DFT results

* Sn2GeZnSe4 [Pm, No. 6]: rVV10 (remark: without LO-TO splitting) ω_max(Γ) 207 cm^-1